DFT results

In2CuLiO4 (space group P-3m1, trigonal) / r2SCAN meta-GGA / formation energy: -1.62 eV per atom
InMg2N (space group P6_3/mmc, hexagonal) / r2SCAN meta-GGA / resistivity at 300 K of a square wire 8 nm wide in r2SCAN: 42.2 μΩ cm
K2AuH3 (space group C2/c) / HSE06 hybrid DFT / calculated band gap: 1.81 eV
MoNbTe4 (space group Pm, monoclinic) / rev-vdW-DF2 / volume: 25.7 Å³ per atom
CaHf2Se4 (space group P2/m) / r2SCAN+rVV10 / net magnetic moment: 0.00 μB per atom
NiSrSi3 (space group I4mm, tetragonal) / r2SCAN meta-GGA / bulk modulus: 97 GPa
CdBa (space group Pm-3m, cubic) / phonons alone in PBEsol, at 300 K / mean free path of electrons at 300 K: 6.8 nm
SrSbTe2 (space group P4/mmm) / a learned potential, which relaxed it where DFT didn't / volume, as a learned potential alone relaxes it: 33.58 Å³ per atom / formation energy, as a learned potential alone relaxes it: -0.929 eV per atom / energy above rivals, as a learned potential alone relaxes it: 135 meV per atom
Mo2Se3S (space group P3m1, trigonal) / r2SCAN+rVV10 / density: 6.39 g/cm³ / energy above competing phases: 6 meV/atom / cohesive energy: 4.67 eV/atom
CdSc3C (space group Pm-3m, cubic) / r2SCAN, from the optical spectrum / plasma energy of the free electrons: 2.48 eV
Zn3Sb4O6F6 (space group I-43m, cubic) / r2SCAN meta-GGA / formation energy: -1.98 eV per atom
ReLaSi (space group P4/nmm, tetragonal) / r2SCAN meta-GGA / density: 8.82 g/cm³ / cohesive energy: 5.82 eV/atom / states at Fermi level: 0.835 per eV per atom
SnCsBrCl2 (space group P4/mbm, tetragonal) / r2SCAN+rVV10 / net magnetic moment: 0.00 μB per atom
AlLaH2 (space group Cmcm, orthorhombic) / r2SCAN meta-GGA / density: 4.78 g/cm³ / cohesive energy: 3.60 eV/atom / states at Fermi level: 0.131 per eV per atom
Na2GeS3 (space group Cmc2_1, orthorhombic) / DFT (PBEsol) / largest longitudinal piezoelectric stress coefficient: 0.40 C/m² / largest longitudinal piezoelectric strain coefficient: 11.1 pC/N / largest longitudinal piezoelectric voltage coefficient: 131.6 mV m/N / largest piezoelectric shear coefficient: 12.7 pC/N / hydrostatic piezoelectric coefficient: 4.1 pC/N / largest coupling of a longitudinal thickness vibration: 4.3 %
CsClF (space group I4/mmm, tetragonal) / HSE06, on the structure from r2SCAN, of the electrons alone, at long wavelengths / refractive index in HSE06: 1.588 / birefringence in HSE06: 0.348
LiRbCl2 (space group Cmcm, orthorhombic) / r2SCAN+rVV10 (remark: without LO-TO splitting) / highest zone-center phonon frequency: 392 cm⁻¹
molybdenum diphosphide (space group Cmc2_1, orthorhombic), wavelength: 633, thickness: 10 / r2SCAN, from the optical spectrum / plasma energy of the free electrons: 2.09 eV
TiLaGe3 (space group P6_3/mmc, hexagonal) / r2SCAN meta-GGA / plasma energy in r2SCAN: 2.80 eV / resistivity at 300 K of a square wire 8 nm wide in r2SCAN: 74.3 μΩ cm / phonon-limited resistivity at 77 K by Ziman's formula in r2SCAN: 3.75 μΩ cm / rise of the phonon-limited resistivity with temperature at 300 K in r2SCAN: 0.38 % per K / Drude lifetime of the electrons at 300 K in r2SCAN: 21.6 fs / ratio of the highest to the lowest resistivity by direction in r2SCAN: 1.11
cadmium selenite (space group Pnma, orthorhombic) / r2SCAN meta-GGA / net magnetic moment: 0.00 μB per atom
SrP2 (space group P2_1/c, monoclinic) / r2SCAN meta-GGA / net magnetic moment: 0.00 μB per atom
PdScO2 (space group P63/mmc) / r2SCAN+rVV10 / volume: 12.9 Å³ per atom
Zr2N2Se (space group P6_3/mmc, hexagonal) / r2SCAN meta-GGA / mass of the holes' large polaron: 0.526 mₑ / Fröhlich coupling α of the electrons: 0.65 / binding of the electrons' large polaron: 39.6 meV / Fröhlich coupling α of the holes: 0.67 / binding of the holes' large polaron: 41.5 meV / mean energy of the longitudinal polar phonons: 61 meV
ZrBi2Cs2O6 (space group R-3m, rhombohedral) / r2SCAN meta-GGA / density: 6.26 g/cm³ / energy above competing phases: 85 meV/atom / cohesive energy: 4.60 eV/atom